Simulation summary

1. Sn2GeSiO8 (Cmm2), Bi substituting for Sn (site 2 of 2), 1 in 4: LDA (remark: doubtful) net spin magnetic moment per cell 0.253 μB, largest atomic spin magnetic moment 0.082 μB
2. scandium indium nitride (ScInN2) (Pmmn), neutral In vacancy (V_In), 32-atom supercell: WC (remark: doubtful: the moment doesn't fit the electron count, so bands are partly filled on this k-mesh) net spin magnetic moment per cell 1.75 μB, largest atomic spin magnetic moment 0.149 μB
3. alpha-quartz SiO2, substitutional B on the Si site (B_Si), substitution level 1/9: vdW-DF-C09 net spin magnetic moment per cell 1 μB, largest atomic spin magnetic moment 0.213 μB
4. AlPS4 (I222), I substituting for S, 4.17% I: rev-vdW-DF2 (remark: doubtful) net spin magnetic moment per cell 1 μB
5. indium gallium nitride (InGaN2) (P3m1), neutral Ga vacancy (V_Ga) (site 2 of 2), 32-atom supercell: PBEsol+D3(BJ) (remark: doubtful: the moment doesn't fit the electron count, so bands are partly filled on this k-mesh) net spin magnetic moment per cell 2.829 μB, largest atomic spin magnetic moment 0.244 μB
6. AuAlC2N4 (C2/m), neutral native Al interstitial (Al_i), 24-atom supercell: rSCAN (remark: doubtful) net spin magnetic moment per cell 0.111 μB, largest atomic spin magnetic moment 0.007 μB
7. SnGe2Si3N8 (Pm), substitutional Sb on the Ge site (Sb_Ge) (site 1 of 2), substitution level 1/4: PBEsol+D3(BJ) (remark: doubtful) net spin magnetic moment per cell 0.329 μB, largest atomic spin magnetic moment 0.053 μB
8. Sr3SeTe2 (P-6m2), neutral Se vacancy (V_Se), 24-atom supercell: LDA net spin magnetic moment per cell 0.000 μB, largest atomic spin magnetic moment 0.000 μB
9. magnesium cadmium selenide (MgCdSe2) (P3m1), substitutional P on the Se site (P_Se) (next to 1 Cd and 3 Mg), P doping level: 25%: PBEsol (remark: doubtful) net spin magnetic moment per cell 0.150 μB, largest atomic spin magnetic moment 0.121 μB
10. indium gallium aluminum oxide (InGa2AlO6) (Cm), neutral Ga vacancy (V_Ga) (6-fold site), 30-atom supercell: RPBE+D3 net spin magnetic moment per cell 2.999 μB, largest atomic spin magnetic moment 0.541 μB
11. Al2PAs (R3m), neutral P vacancy (V_P), 28-atom supercell: PBEsol net spin magnetic moment per cell 1 μB, largest atomic spin magnetic moment 0.055 μB
12. K4HgPAs (R3m), substitutional Si on the As site (Si_As), substitution level 1/4: PBE net spin magnetic moment per cell 1 μB, largest atomic spin magnetic moment 0.171 μB
13. 15R-zinc monosulfide, boron substituting for zinc (site 3 of 5), 20% B: r²SCAN (remark: doubtful: the moment doesn't fit the electron count, so bands are partly filled on this k-mesh) net spin magnetic moment per cell 0.625 μB, largest atomic spin magnetic moment 0.268 μB
14. InGaP2 (Pmn21), Fe substituting for Ga, 1 in 8: PBEsol (remark: doubtful: the moment doesn't fit the electron count, so bands are partly filled on this k-mesh) net spin magnetic moment per cell 3.889 μB, largest atomic spin magnetic moment 2.690 μB
15. gallium aluminum phosphide (GaAlP2) (P-4m2), neutral P vacancy (V_P), 32-atom supercell: PBEsol (remark: doubtful) net spin magnetic moment per cell 0.476 μB, largest atomic spin magnetic moment 0.059 μB
16. InGaO3 (P1), Hg substituting for Ga (4-fold site), 1 in 6: rSCAN net spin magnetic moment per cell 1 μB, largest atomic spin magnetic moment 0.135 μB
17. Al2PSb (Pmm2), substitutional Pb on the Al site (Pb_Al) (next to 3 P and 1 Sb), substitution level 1/12: PBE+D3(BJ) (remark: doubtful) net spin magnetic moment per cell 0.317 μB, largest atomic spin magnetic moment 0.068 μB
18. Sr2CrO4Cl (Pbcm), substitutional Se on the Cl site (Se_Cl), substitution level 1/4: r²SCAN net spin magnetic moment per cell 3 μB, largest atomic spin magnetic moment 0.643 μB
19. rooseveltite (BiAsO4), neutral H at an interstitial site (H_i), 24-atom supercell: mBJ net spin magnetic moment per cell 1 μB, largest atomic spin magnetic moment 0.287 μB
20. β-GaS, substitutional As on the S site (As_S), substitution level 1/16: optB88-vdW (remark: doubtful: the moment doesn't fit the electron count, so bands are partly filled on this k-mesh) net spin magnetic moment per cell 0.563 μB, largest atomic spin magnetic moment 0.124 μB
21. Sb2SeTe2, substitutional Br on the Se site (Br_Se) in a sheet, with 25% bromine and +0.75% equibiaxial strain in the sheet plane: PBEsol (remark: doubtful: the moment doesn't fit the electron count, so bands are partly filled on this k-mesh) net spin magnetic moment per cell 0.558 μB, largest atomic spin magnetic moment 0.029 μB
22. zirconium titanium oxide (ZrTi3O8) (P2), neutral native Ti interstitial (Ti_i), 24-atom supercell: HSEsol (remark: doubtful) net spin magnetic moment per cell 0.250 μB, largest atomic spin magnetic moment 0.347 μB
23. bismuth aluminum iron oxide (Bi2AlFeO6) (R3), substitutional Sc on the Fe site (Sc_Fe), substitution level 1/4: PBE (remark: not the ground state) net spin magnetic moment per cell 15 μB, largest atomic spin magnetic moment 4.140 μB
24. gallium aluminum arsenide (GaAlAs2) (Cm), neutral As vacancy (V_As) (site 2 of 6), 36-atom supercell: vdW-DF-cx (remark: doubtful) net spin magnetic moment per cell 0.001 μB, largest atomic spin magnetic moment 0.000 μB